orthorhombic IrIn₅ [Pmma], recoil-free γ-ray resonance absorption by iridium-193; r2SCAN meta-GGA; QS(Ir): -1.21 mm/s; main component V_zz of the EFG tensor at Ir: -7.40 ×10²¹ V/m²; asymmetry parameter η of the Ir EFG tensor: 0.61